Computed values

Q: What does r2SCAN+rVV10 give for a free-standing (101) film of 5 cation layers cut from monoclinic (P21/c) HfO2 (bare) (remark: not checked against measurements)?
A: The average bond length d_avg of O coordinated to 2 metal atoms at the surface with higher E_vac is 1.98 angstrom, the Bader charge averaged over O atoms bound to 2 cations on the face of higher vacuum level is -1.26 e, the average bond length d_avg of O coordinated to 3 metal atoms at the surface with higher E_vac is 2.09 angstrom, the Bader charge averaged over O atoms bound to 3 cations on the face of higher vacuum level is -1.30 e, the average bond length d_avg of O coordinated to 4 metal atoms at the surface with higher E_vac is 2.19 angstrom and the Bader charge averaged over O atoms bound to 4 cations on the face of higher vacuum level is -1.37 e.

Q: What does r2SCAN+rVV10 give for a free-standing (011) film of 8 cation layers cut from polar orthorhombic (Pca21) Hf0.5Zr0.5O2 (polar axis c, Hf and Zr in alternate planes, 1×2 cell, with 3 × (OH⁻ added on the positive face and H⁺ added on the negative face) per 75 Å² cell) (remark: not checked against measurements; it may have no barrier to the lower form; only metastable)?
A: The ⟨d_M–O⟩ for μ_2-O at the positive polar surface is 2.01 angstrom, the average Bader charge on O atoms bonded to 2 cations at the positively polarized surface is -1.27 e, the ⟨d_M–O⟩ for μ_3-O at the positive polar surface is 2.11 angstrom, the average Bader charge on O atoms bonded to 3 cations at the positively polarized surface is -1.29 e, the mean bond length ⟨d⟩ between OH and its 1 cation neighbour on the face with positive bound charge is 1.95 angstrom and the avg. Bader partial charge of OH (bound to 1 cation, positive polar surface) is -0.65 e.